Simulation summary

compound	space group	system	functional	remark	result
monoclinic PdTeO$_3$	#11	biaxial ε$_∥$ = +1%, (001) plane	rVV10	-	energy relative to the unstrained cell 0.393 meV/atom; mean in-plane stress, positive in tension 0.376 GPa
zinc-blende cadmium sulphide	#216	biaxial ε$_∥$ = +3%, (111) plane	WC	-	energy relative to the unstrained cell 13.45 meV/atom; mean in-plane stress, positive in tension 2.873 GPa
monoclinic MgBeCd$_4$Se$_2$Te$_4$	#5	under uniaxial strain of +2% in the [010] direction	r²SCAN	-	energy relative to the unstrained cell 1.086 meV/atom; uniaxial stress, positive in tension 0.591 GPa
trigonal BaIrRhO$_6$	#149	under uniaxial strain of -0.5% in the [0001] direction	HISS+SOC	-	energy relative to the unstrained cell 0.110 meV/atom; uniaxial stress, positive in tension -0.469 GPa
graphite (C)	P63/mmc	+2.4% shear strain between [11-20] and [0001]	BEEF-vdW	doubtful: it relaxed to a cell whose proportions differ from the given one's by over 8%	energy relative to the unstrained cell 0.032 meV/atom; shear stress 0.040 GPa
cassiterite (stannic oxide)	-	biaxial ε$_∥$ = -3.6%, (100) plane	PET-OMat-S+D3(BJ) (machine-learned potential)	-	energy relative to the unstrained cell 26.36 meV/atom; mean in-plane stress, positive in tension -9.197 GPa
AgO<sub>3</sub>Se	P2<sub>1</sub>/m	biaxial ε<sub>∥</sub> = +1.5%, (001) plane	PBEsol	-	energy relative to the unstrained cell 2.156 meV/atom; mean in-plane stress, positive in tension 1.860 GPa
SnSiO4	I-4	-3.6% uniaxial strain along [100], other dimensions held	PBEsol	-	energy relative to the unstrained cell 3.603 meV/atom; uniaxial stress, positive in tension -1.615 GPa
hcp aluminum	-	under uniaxial strain of +0.8% in the [0001] direction	SevenNet-0 (machine-learned potential)	-	energy relative to the unstrained cell 0.160 meV/atom; uniaxial stress, positive in tension 0.388 GPa
tetragonal MgZr$_3$	#139	biaxial ε$_∥$ = +1.5%, (001) plane	PET-MAD-S 1.6 (machine-learned potential)	-	energy relative to the unstrained cell 1.005 meV/atom; mean in-plane stress, positive in tension 0.443 GPa
triclinic Sc$_4$La$_3$BiO$_{12}$	#1	biaxial ε$_∥$ = +1%, (001) plane	PET-MAD-S 1.6 (machine-learned potential)	-	energy relative to the unstrained cell 2.043 meV/atom; mean in-plane stress, positive in tension 2.304 GPa
TiSnO4	I-4m2	+3% biaxial strain in the (001) plane	PET-OMAD-S+D3(BJ) (machine-learned potential)	-	energy relative to the unstrained cell 15.72 meV/atom; mean in-plane stress, positive in tension 6.686 GPa
Pb4CdS3Se2	I4mm	+1.5% biaxial strain in the (110) plane	r²SCAN	-	energy relative to the unstrained cell 4.347 meV/atom; mean in-plane stress, positive in tension 1.629 GPa
trigonal In$_2$GaN$_3$	#164	+1.5% strain along the [0001] axis, no transverse cell relaxation	GFN1-xTB (tight binding)	-	energy relative to the unstrained cell 1.581 meV/atom; uniaxial stress, positive in tension 2.414 GPa
trigonal Cs$_2$CoS$_2$F	#164	under uniaxial strain of +1.5% in the [0001] direction	LDA	-	energy relative to the unstrained cell 1.415 meV/atom; uniaxial stress, positive in tension 1.476 GPa
rhombohedral In$_2$Al$_2$P$_3$As	#160	under uniaxial strain of +1% in the [0001] direction	PET-OMat-S+D3(BJ) (machine-learned potential)	-	energy relative to the unstrained cell 0.810 meV/atom; uniaxial stress, positive in tension 1.153 GPa
Sb2SO6	C2/c	-0.75% biaxial strain in the (010) plane	r²SCAN	-	energy relative to the unstrained cell 0.257 meV/atom; mean in-plane stress, positive in tension -0.397 GPa
rhombohedral HfSnPtSe$_6$	#146	biaxial ε$_∥$ = +1.2%, (0001) plane	vdW-DF3-opt2	-	energy relative to the unstrained cell 1.934 meV/atom; mean in-plane stress, positive in tension 1.197 GPa
tetragonal Co$_4$Ga$_3$Ge	#123	under uniaxial strain of +1% in the [110] direction	HSE06	doubtful	energy relative to the unstrained cell 0.707 meV/atom; uniaxial stress, positive in tension 1.829 GPa
tetragonal MnFeAl$_2$	#123	biaxial ε$_∥$ = -1%, (100) plane	MACE-MPA-0 (machine-learned potential)	-	energy relative to the unstrained cell 1.108 meV/atom; mean in-plane stress, positive in tension -1.399 GPa
A-lanthana	-	under uniaxial strain of +1.5% in the [1$\bar{1}$00] direction	mBEEF	-	energy relative to the unstrained cell 0.433 meV/atom; uniaxial stress, positive in tension 0.745 GPa
spinel silicon nitride	-	biaxial ε$_∥$ = +3%, (111) plane	r²SCAN	-	energy relative to the unstrained cell 37.34 meV/atom; mean in-plane stress, positive in tension 22.74 GPa
trigonal LuAl$_2$Si$_2$	#164	biaxial ε$_∥$ = +1.6%, (0001) plane	PET-OMat-S (machine-learned potential)	-	energy relative to the unstrained cell 4.719 meV/atom; mean in-plane stress, positive in tension 2.441 GPa
orthorhombic Na$_2$ZnSiS$_2$Se$_2$	#42	+2.4% equibiaxial strain in (010), other strain components zero	WC	-	energy relative to the unstrained cell 8.216 meV/atom; mean in-plane stress, positive in tension 2.197 GPa